1. 2H-MoTe2 (P63/mmc), interstitial Cr: DD-RSH-CAM (remark: this charge state isn't settled) Cr–Te nearest-neighbour bond length for charge +2 2.75 Å, Cr–Mo nearest-neighbour bond length for charge -1 2.41 Å